First-principles data

Task: estimate the PET-OMat-S (machine-learned potential) result for AgNiTi₂ (space group Fm3̄m).
Answer: lowest zone-centre optic mode frequency (negative when imaginary) 54.32 cm^-1

Q: What does MACE-MPA-0 (machine-learned potential) give for MnCu8 (space group I4/mmm) (remark: not the ground state)?
A: The lowest zone-centre optic mode frequency (negative when imaginary) is 130.8 cm^-1.

Task: estimate the DFT-PBEsol result for Ge₂Pt (space group Pnnm) (-1% biaxial strain in the (001) plane).
Answer: lowest zone-centre optic mode frequency (negative when imaginary) 72.96 cm^-1

Q: What does DFT-r2SCAN give for ordered CdSn₀.₅Ge₀.₅P₂ (space group I4̄)?
A: The lowest zone-centre optic mode frequency (negative when imaginary) is 61.93 cm^-1, the mean phonon thermal conductivity κph at a temperature of 300 K is 14.13 W/(m K), the κL (⊥ c, 300 K) is 14.17 W/(m K), the phonon thermal conductivity along the c-axis at 300 K is 14.04 W/(m K) and the mean κ_lat of the monoisotopic crystal at T = 300 K is 14.82 W/(m K).

Task: estimate the DFT-PBEsol result for BeAg2PbSe4 (space group I-4) (on the lattice of BeAg2GeSe4).
Answer: lowest zone-centre optic mode frequency (negative when imaginary) -25.87 cm^-1

Task: estimate the SevenNet-l3i5 (machine-learned potential) result for SnGe5 (space group P3m1) (at 4.5 GPa).
Answer: lowest zone-centre optic mode frequency (negative when imaginary) 42.96 cm^-1

Task: estimate the DFT-r2SCAN result for Al₃As₂Sb (space group P3m1) (at 1 GPa).
Answer: lowest zone-centre optic mode frequency (negative when imaginary) 39.14 cm^-1, mean phonon thermal conductivity κph at a temperature of 300 K 34.84 W/(m K), κL (⊥ c, 300 K) 42.49 W/(m K) and mean κ_lat of the monoisotopic crystal at T = 300 K 35.20 W/(m K)

Task: estimate the SevenNet-0 (machine-learned potential) result for Al₅PtTi (space group P4/mmm).
Answer: lowest zone-centre optic mode frequency (negative when imaginary) 62.55 cm^-1

Q: What does DFT-PBEsol give for Ag₂GeHgS₄ (space group I4̄2m)?
A: The lowest zone-centre optic mode frequency (negative when imaginary) is 25.26 cm^-1.

Task: estimate the DFT-HSE06 result for Nb4Al3 (space group P6/mmm).
Answer: lowest zone-centre optic mode frequency (negative when imaginary) 112.0 cm^-1

Q: What does DFT-HSE06 give for Rh3Ag2Sb (space group P-3m1)?
A: The lowest zone-centre optic mode frequency (negative when imaginary) is 81.56 cm^-1.

Task: estimate the r2SCAN+D3(BJ) result for Bi₂Cl₂STe (space group P3m1) (+1% uniaxial strain along [0001]).
Answer: lowest zone-centre optic mode frequency (negative when imaginary) 19.06 cm^-1